Relaxed structures from a DFT study of Ni on Si's site at the Si core of the 90° Shockley partial in SiC (F-43m)

They can include metastable forms and reference structures, such as a clean host or a free molecule. Learned potentials proposed many of the starting structures, and made any amorphous part.

The defect in the dipole's cell (C288NiSi287, charge +1, net moment 1 μB), relaxed in r2SCAN:
576
Lattice="15.0888 -15.1411 0.0158 16.9147 15.1411 -0.0209 0 0 12.3218" pbc="T T T"
C 8.442 -7.882 0.016
C 13.823 -7.882 0.006
Si 15.608 -7.254 0.006
C 15.643 -5.363 0.006
C 20.928 -5.383 0.006
Si 22.701 -4.786 0.023
Si 6.608 -4.695 0.011
Si 17.432 -4.735 0.004
C 22.753 -2.901 0.024
C 27.848 -2.917 0.006
C 6.542 -2.792 0.005
C 17.535 -2.845 0.001
Si 2.887 -2.198 0.006
Si 14.026 -2.199 0.001
C 2.659 -0.306 0.005
C 7.868 -0.283 0.004
C 14.269 -0.313 -0.001
Si 6.099 0.4 0.014
C 16.269 2.211 -0.002
C 27.271 2.158 0.003
C 5.874 2.268 -0.002
C 11.048 2.331 0.004
Si 18.076 2.842 -0.006
Si 12.816 2.894 0.004
C 18.151 4.733 0.001
C 23.548 4.682 0.028
C 12.858 4.758 0.008
Si 25.351 5.329 0.004
Si 9.343 5.388 -0.006
Si 14.626 5.376 0.004
Si 19.949 5.354 0.004
C 9.341 7.241 0.001
C 14.634 7.253 0.006
C 19.968 7.255 0.001
Si 11.105 7.852 0.022
Si 16.401 7.887 0
Si 21.758 7.887 0.006
C 11.083 9.714 0.048
C 16.366 9.776 -0.005
C 21.737 9.794 -0.005
Si 12.829 10.355 0.005
Si 18.131 10.41 -0.009
C 18.041 12.302 -0.019
Si 10.908 0.498 0.11
Si 23.544 2.755 0.064
Si 24.524 -2.324 0.17
C 25.058 -0.5 0.605
C 26.594 -0.493 1.314
Si 8.76 0.531 1.327
C 13.058 -12.934 1.542
Si 14.818 -12.295 1.545
C 14.741 -10.405 1.546
C 20.03 -10.361 1.532
Si 16.507 -9.77 1.545
C 11.129 -7.885 1.547
C 16.492 -7.884 1.545
C 21.777 -7.879 1.54
Si 12.929 -7.253 1.548
Si 18.262 -7.251 1.543
C 18.292 -5.37 1.544
C 7.552 -5.297 1.548
C 12.964 -5.35 1.547
Si 20.067 -4.753 1.546
Si 9.369 -4.67 1.517
Si 14.771 -4.73 1.546
C 20.148 -2.87 1.54
C 14.873 -2.836 1.547
C 9.418 -2.742 1.47
Si 11.328 -2.164 1.531
Si 16.693 -2.205 1.539
C 22.169 -0.382 1.489
C 16.926 -0.318 1.524
Si 18.756 0.311 1.498
Si 30.182 0.313 1.503
C 3.261 2.231 1.53
C 13.638 2.221 1.542
C 18.956 2.199 1.528
C 8.445 2.337 1.506
Si 20.793 2.803 1.533
Si 4.977 2.916 1.522
Si 15.423 2.852 1.541
Si 10.202 2.953 1.545
C 15.492 4.737 1.543
C 20.845 4.709 1.542
C 26.244 4.666 1.538
C 10.219 4.796 1.545
Si 6.694 5.408 1.514
Si 11.989 5.384 1.55
Si 17.274 5.369 1.541
C 17.291 7.26 1.54
C 22.667 7.252 1.548
Si 13.749 7.874 1.548
Si 19.072 7.891 1.54
C 13.716 9.75 1.548
C 19.045 9.788 1.534
Si 15.465 10.396 1.535
Si 20.824 10.431 1.534
C 15.376 12.282 1.521
Si 17.115 12.93 1.519
C 16.904 14.823 1.504
Si 11.131 -9.804 1.551
Si 23.547 -7.29 1.552
Si 7.545 -7.234 1.559
C 23.543 -5.444 1.56
Si 25.293 -4.836 1.626
C 3.834 -2.811 1.552
Si 21.924 -2.272 1.554
Si 26.967 -2.329 1.554
Si 5.617 -2.138 1.562
C 11.71 -0.297 1.582
C 5.34 -0.249 1.589
Si 3.488 0.349 1.552
Si 13.485 0.337 1.552
Si 26.27 2.726 1.55
Si 22.653 5.327 1.567
C 11.989 7.244 1.558
C 25.265 -2.994 1.715
C 24.384 2.107 1.656
Si 23.919 0.232 1.868
Si 8.604 -2.113 3.041
C 9.129 -0.284 2.968
C 29.287 -0.335 3.006
Si 21.338 0.268 3.019
Si 27.406 0.265 2.96
Si 7.57 2.972 3.038
C 15.716 -12.926 3.085
Si 17.462 -12.283 3.088
C 12.052 -10.421 3.088
C 17.395 -10.4 3.086
Si 13.835 -9.781 3.086
Si 19.147 -9.755 3.082
C 8.442 -7.885 3.096
C 13.823 -7.885 3.086
C 19.132 -7.885 3.084
Si 15.608 -7.255 3.085
Si 20.895 -7.269 3.082
Si 10.237 -7.234 3.086
C 15.644 -5.365 3.085
C 20.904 -5.414 3.086
C 10.258 -5.306 3.077
Si 22.67 -4.844 3.093
Si 12.08 -4.706 3.089
Si 17.431 -4.736 3.084
Si 6.654 -4.641 3.092
C 22.676 -3.019 3.09
C 27.852 -2.901 3.101
C 12.162 -2.804 3.098
C 17.531 -2.848 3.081
C 6.652 -2.664 3.089
Si 2.869 -2.199 3.083
Si 14.021 -2.193 3.091
Si 19.324 -2.224 3.078
C 2.628 -0.307 3.073
C 14.278 -0.308 3.105
C 19.54 -0.336 3.057
Si 0.826 0.325 3.062
Si 16.096 0.325 3.082
Si 10.883 0.354 3.12
C 11.019 2.24 3.072
C 16.28 2.212 3.078
C 21.656 2.156 3.096
C 27.247 2.164 3.063
C 5.82 2.36 3.068
Si 18.085 2.841 3.073
Si 29.035 2.82 3.058
Si 12.794 2.86 3.084
C 12.847 4.737 3.087
C 18.157 4.735 3.078
C 23.545 4.68 3.128
C 7.577 4.816 3.052
Si 25.352 5.325 3.086
Si 9.342 5.408 3.079
Si 14.62 5.365 3.084
Si 19.956 5.357 3.082
C 14.63 7.246 3.086
C 9.339 7.257 3.085
C 19.977 7.264 3.079
Si 11.109 7.851 3.104
Si 16.397 7.883 3.081
Si 21.772 7.903 3.084
C 11.093 9.702 3.13
C 16.362 9.771 3.076
C 21.765 9.829 3.074
Si 12.829 10.36 3.094
Si 18.126 10.406 3.072
C 18.03 12.296 3.06
Si 14.469 12.917 3.053
Si 6.009 0.511 3.191
Si 23.533 2.756 3.185
Si 24.357 -2.347 3.267
C 23.843 -0.513 3.732
Si 8.102 0.523 4.257
C 22.302 -0.502 4.405
C 26.737 -0.38 4.546
C 13.041 -12.938 4.62
Si 14.809 -12.299 4.625
C 14.736 -10.409 4.628
C 20.028 -10.36 4.632
Si 11.15 -9.781 4.63
Si 16.504 -9.773 4.627
C 11.14 -7.871 4.626
C 16.489 -7.887 4.627
C 21.777 -7.873 4.624
Si 18.259 -7.254 4.625
Si 23.547 -7.278 4.64
Si 7.543 -7.236 4.636
Si 12.935 -7.247 4.627
C 18.287 -5.376 4.626
C 23.545 -5.426 4.646
C 7.55 -5.303 4.632
C 12.969 -5.349 4.626
Si 20.061 -4.767 4.625
Si 9.365 -4.668 4.629
Si 14.774 -4.729 4.626
C 20.134 -2.893 4.622
C 3.81 -2.832 4.618
C 14.879 -2.838 4.627
C 9.405 -2.739 4.631
Si 21.906 -2.329 4.612
Si 26.962 -2.271 4.631
Si 16.694 -2.205 4.623
Si 5.575 -2.148 4.619
C 16.924 -0.318 4.622
Si 3.418 0.338 4.63
Si 18.735 0.315 4.603
Si 30.157 0.31 4.567
C 3.253 2.23 4.617
C 13.638 2.222 4.624
C 18.944 2.204 4.618
C 8.436 2.329 4.555
Si 15.424 2.849 4.619
Si 20.773 2.818 4.621
Si 26.341 2.806 4.636
Si 4.973 2.916 4.617
Si 10.195 2.911 4.605
C 15.493 4.735 4.622
C 20.838 4.719 4.627
C 26.28 4.711 4.621
C 10.215 4.773 4.612
Si 22.646 5.338 4.648
Si 6.694 5.413 4.599
Si 11.985 5.376 4.629
Si 17.275 5.365 4.62
C 11.988 7.238 4.639
C 17.29 7.256 4.62
C 22.664 7.257 4.629
Si 13.749 7.87 4.628
Si 19.07 7.885 4.619
C 13.718 9.743 4.627
C 19.038 9.78 4.612
Si 15.464 10.397 4.614
Si 20.815 10.419 4.611
C 15.373 12.287 4.6
Si 17.113 12.931 4.598
C 16.897 14.825 4.578
Si 25.302 -4.824 4.684
C 25.28 -2.973 4.74
Si 11.299 -2.155 4.657
C 5.163 -0.282 4.656
C 11.598 -0.271 4.7
Si 13.441 0.341 4.653
C 24.558 2.141 4.74
Si 24.99 0.259 4.953
C 7.797 -0.289 5.924
Si 21.51 0.259 6.048
Si 8.312 -2.136 6.091
C 19.627 -0.339 6.103
C 29.367 -0.339 6.124
Si 27.57 0.263 6.08
Si 6.042 0.362 6.147
C 21.688 2.157 6.138
C 5.875 2.255 6.134
Si 7.585 2.95 6.098
C 7.576 4.799 6.128
Si 9.344 5.395 6.149
C 18.034 12.298 6.142
Si 14.474 12.908 6.141
C 15.713 -12.927 6.168
Si 17.459 -12.283 6.168
C 12.055 -10.414 6.171
C 17.397 -10.398 6.169
Si 13.837 -9.778 6.17
Si 19.149 -9.744 6.166
C 8.442 -7.882 6.177
C 13.823 -7.882 6.169
C 19.139 -7.872 6.168
Si 15.608 -7.253 6.168
Si 20.907 -7.254 6.167
Si 10.239 -7.24 6.169
C 15.644 -5.363 6.168
C 20.928 -5.382 6.17
C 10.268 -5.321 6.16
Si 22.701 -4.786 6.185
Si 6.599 -4.702 6.168
Si 12.088 -4.713 6.168
Si 17.432 -4.734 6.166
C 22.754 -2.901 6.186
C 27.849 -2.916 6.167
C 6.523 -2.808 6.16
C 12.185 -2.819 6.172
C 17.535 -2.845 6.163
Si 2.876 -2.2 6.165
Si 14.028 -2.197 6.17
Si 19.335 -2.222 6.154
C 2.627 -0.31 6.184
C 14.278 -0.313 6.177
Si 0.814 0.323 6.159
Si 16.083 0.324 6.159
C 16.273 2.211 6.162
C 27.27 2.158 6.165
C 11.075 2.351 6.154
Si 18.077 2.842 6.157
Si 23.544 2.754 6.225
Si 29.046 2.83 6.153
Si 12.826 2.903 6.162
C 18.151 4.733 6.162
C 23.548 4.681 6.189
C 12.868 4.767 6.167
Si 25.351 5.329 6.164
Si 14.63 5.38 6.164
Si 19.949 5.353 6.165
C 9.34 7.246 6.159
C 14.637 7.257 6.167
C 19.966 7.252 6.162
Si 11.105 7.856 6.181
Si 16.401 7.888 6.16
Si 21.755 7.883 6.166
C 11.083 9.717 6.209
C 16.365 9.775 6.156
C 21.731 9.787 6.155
Si 12.829 10.357 6.166
Si 18.128 10.408 6.151
Si 24.524 -2.323 6.331
Si 10.909 0.506 6.28
C 25.058 -0.5 6.766
Si 8.792 0.522 7.242
C 26.593 -0.493 7.476
C 9.389 -2.705 7.626
C 8.456 2.328 7.603
C 13.057 -12.935 7.706
Si 14.817 -12.295 7.709
C 14.74 -10.406 7.709
C 20.037 -10.378 7.696
Si 11.131 -9.804 7.713
Si 16.506 -9.77 7.708
C 11.129 -7.884 7.71
C 16.492 -7.885 7.707
C 21.779 -7.889 7.705
Si 12.929 -7.253 7.71
Si 18.262 -7.251 7.707
Si 23.547 -7.294 7.714
Si 7.544 -7.236 7.718
C 12.964 -5.351 7.711
C 18.292 -5.37 7.706
C 23.543 -5.447 7.722
C 7.547 -5.301 7.706
Si 20.067 -4.754 7.709
Si 9.359 -4.656 7.679
Si 14.771 -4.73 7.709
C 20.148 -2.87 7.702
C 3.825 -2.818 7.709
C 14.875 -2.837 7.712
Si 21.924 -2.273 7.715
Si 26.967 -2.329 7.715
Si 5.606 -2.166 7.715
Si 16.694 -2.205 7.703
Si 11.32 -2.144 7.696
C 22.17 -0.383 7.65
C 16.929 -0.319 7.691
Si 3.479 0.347 7.714
Si 13.469 0.333 7.729
Si 18.757 0.31 7.661
Si 30.179 0.312 7.67
C 3.27 2.228 7.69
C 13.637 2.221 7.706
C 18.956 2.198 7.691
Si 26.27 2.726 7.712
Si 20.793 2.803 7.695
Si 4.993 2.896 7.666
Si 15.419 2.85 7.704
Si 10.2 2.959 7.677
C 15.492 4.736 7.705
C 20.845 4.708 7.704
C 26.244 4.666 7.699
C 10.22 4.802 7.698
Si 22.653 5.325 7.728
Si 6.702 5.394 7.676
Si 11.99 5.386 7.705
Si 17.273 5.367 7.702
C 11.99 7.246 7.718
C 22.666 7.25 7.709
C 17.289 7.258 7.702
Si 13.749 7.875 7.708
Si 19.07 7.888 7.7
C 13.716 9.751 7.709
C 19.041 9.785 7.694
Si 15.465 10.396 7.696
Si 20.819 10.423 7.692
C 15.376 12.282 7.683
Si 17.114 12.93 7.681
C 16.899 14.822 7.677
Si 25.293 -4.838 7.787
C 5.357 -0.271 7.752
C 11.701 -0.286 7.766
C 24.384 2.107 7.817
C 25.265 -2.995 7.876
Si 23.92 0.231 8.029
C 8.93 -0.21 8.959
Si 27.404 0.265 9.123
C 15.725 -12.926 9.247
Si 17.471 -12.283 9.248
C 12.052 -10.421 9.249
C 17.399 -10.403 9.247
Si 13.834 -9.782 9.248
Si 19.153 -9.763 9.242
C 13.823 -7.886 9.248
C 19.134 -7.892 9.245
Si 15.608 -7.256 9.247
Si 20.898 -7.277 9.245
Si 10.234 -7.23 9.246
C 15.645 -5.366 9.247
C 20.905 -5.42 9.248
C 10.252 -5.296 9.236
Si 12.078 -4.703 9.249
Si 17.431 -4.736 9.246
C 17.533 -2.849 9.243
C 6.628 -2.7 9.244
Si 2.875 -2.202 9.245
Si 19.324 -2.224 9.24
Si 8.528 -2.092 9.194
C 2.649 -0.308 9.243
C 19.542 -0.336 9.219
C 29.284 -0.336 9.169
Si 0.833 0.324 9.229
Si 16.094 0.324 9.247
Si 21.339 0.267 9.18
C 16.276 2.211 9.241
C 27.246 2.163 9.224
C 5.857 2.313 9.217
C 10.998 2.253 9.223
Si 18.082 2.84 9.235
Si 29.035 2.819 9.22
Si 7.608 2.9 9.177
Si 12.78 2.86 9.237
C 12.841 4.737 9.246
C 18.155 4.733 9.24
C 7.587 4.772 9.211
Si 25.352 5.326 9.247
Si 9.341 5.394 9.236
Si 14.616 5.364 9.244
Si 19.954 5.355 9.243
C 9.338 7.247 9.246
C 14.628 7.245 9.246
C 19.975 7.261 9.24
Si 16.396 7.883 9.241
Si 21.768 7.898 9.245
C 16.362 9.771 9.237
C 21.759 9.821 9.234
Si 18.127 10.405 9.233
C 18.034 12.297 9.223
Si 14.468 12.916 9.215
C 8.441 -7.884 9.257
Si 22.67 -4.847 9.255
Si 6.645 -4.657 9.25
C 22.676 -3.021 9.251
C 27.851 -2.903 9.263
C 12.155 -2.803 9.258
Si 14.017 -2.193 9.253
C 14.277 -0.309 9.271
Si 10.774 0.384 9.254
Si 6.048 0.491 9.303
C 21.656 2.155 9.257
Si 23.532 2.756 9.346
C 23.545 4.68 9.289
Si 11.107 7.846 9.264
C 11.092 9.698 9.291
Si 12.828 10.358 9.255
Si 24.357 -2.349 9.429
C 23.844 -0.514 9.893
Ni 8.144 0.394 10.52
C 22.303 -0.503 10.566
C 26.736 -0.381 10.707
Si 30.158 0.31 10.728
C 8.419 2.303 10.739
C 16.9 14.824 10.738
C 13.044 -12.938 10.78
Si 14.813 -12.299 10.785
C 14.737 -10.409 10.788
C 20.04 -10.374 10.786
Si 11.149 -9.781 10.79
Si 16.505 -9.773 10.786
C 11.139 -7.871 10.784
C 16.489 -7.888 10.787
C 21.781 -7.888 10.784
Si 18.259 -7.256 10.784
Si 23.548 -7.285 10.801
Si 7.543 -7.237 10.798
Si 12.934 -7.248 10.786
C 18.287 -5.377 10.786
C 23.545 -5.431 10.807
C 7.547 -5.303 10.792
C 12.969 -5.35 10.784
Si 20.061 -4.768 10.785
Si 25.302 -4.827 10.845
Si 9.357 -4.66 10.785
Si 14.774 -4.73 10.786
C 20.135 -2.894 10.783
C 3.823 -2.825 10.782
C 14.879 -2.84 10.786
C 9.384 -2.713 10.779
Si 21.906 -2.33 10.773
Si 26.961 -2.273 10.792
Si 5.598 -2.166 10.781
Si 11.281 -2.155 10.806
Si 16.695 -2.206 10.783
C 5.287 -0.279 10.802
C 11.526 -0.266 10.838
C 16.927 -0.32 10.782
Si 3.464 0.346 10.782
Si 13.419 0.344 10.799
Si 18.736 0.314 10.764
C 3.276 2.23 10.773
C 13.62 2.222 10.783
C 18.944 2.204 10.778
Si 15.416 2.848 10.779
Si 20.773 2.818 10.782
Si 26.34 2.806 10.797
Si 5 2.903 10.781
Si 10.18 2.89 10.767
C 15.488 4.734 10.783
C 20.838 4.719 10.788
C 26.28 4.711 10.782
C 10.205 4.759 10.777
Si 22.646 5.338 10.81
Si 6.707 5.392 10.757
Si 11.98 5.367 10.789
Si 17.273 5.365 10.78
C 11.984 7.231 10.801
C 17.289 7.256 10.781
C 22.664 7.258 10.79
Si 13.747 7.866 10.788
Si 19.07 7.886 10.78
C 13.717 9.74 10.789
C 19.041 9.783 10.773
Si 15.464 10.396 10.776
Si 20.82 10.42 10.773
C 15.375 12.286 10.761
Si 17.116 12.931 10.76
C 25.279 -2.975 10.901
C 24.558 2.141 10.901
Si 24.989 0.258 11.114
Si 21.511 0.259 12.209
Si 27.57 0.263 12.24
C 15.719 -12.926 12.324
Si 17.466 -12.283 12.327
C 12.055 -10.414 12.331
C 17.4 -10.398 12.325
Si 13.837 -9.778 12.33
Si 19.151 -9.744 12.321
C 19.14 -7.872 12.323
Si 20.908 -7.255 12.323
Si 10.239 -7.24 12.325
C 10.267 -5.323 12.313
Si 12.087 -4.715 12.323
C 12.183 -2.818 12.32
Si 19.335 -2.222 12.314
Si 8.347 -2.139 12.292
C 19.628 -0.339 12.264
C 29.366 -0.339 12.283
Si 0.829 0.324 12.31
Si 16.082 0.323 12.312
C 21.688 2.157 12.298
Si 29.046 2.83 12.313
Si 7.588 2.93 12.287
C 7.581 4.788 12.299
Si 14.474 12.908 12.302
